We ran DFT (LDA) on the (11-20) surface of Na2CdSTe [P3m1] (11.4 Å film) (remark: doubtful: it includes the strain energy of another functional's geometry) and found that its surface energy per unit area is 0.47 J/m^2.